Calculated properties

PBE0-D3(BJ) run on gaseous [Ge(OiPr)2]2 finished: shortest Ge-O bond in the coordination sphere of the central atom = 1.795 angstrom, longest germanium-oxygen distance from centre to ligand = 2.007 angstrom, IAO charge on the central Ge = 0.77 e, Bader charge of the central Ge atom = 1.33 e, M–M distance, where M is the central atom = 3.175 angstrom
ωB97X-D3(BJ) run on gaseous Ge(OMe)2⁺, doublet, rearranged, cation of: dimethoxogermanium finished: shortest Ge–O distance = 1.745 angstrom
ωB97X-D3(BJ) run on gaseous GeO(OH), name: hydroxooxogermanium finished: distance from the Ge centre to the nearest ligand O atom = 1.681 angstrom, maximum centre-to-ligand Ge–O distance = 1.774 angstrom, O–Ge–O angle = 116 °